HfTaNiSi2(010) surface (C2/m), 7.6 Å thick film by DFT (PBEsol) -> work function Φ 4.47 eV
Ti5AlSn2(100) surface (I4/mcm), 10.5 Å thick film by DFT (PBEsol) -> work function Φ 4.33 eV
CaMg4Pd2(001) surface (P42/mnm), 11.0 Å thick film by DFT-LDA -> work function Φ 3.90 eV
In2GaAlTe4(100) surface (I-42m), 16.6 Å thick film by DFT (PBEsol) -> work function Φ 4.77 eV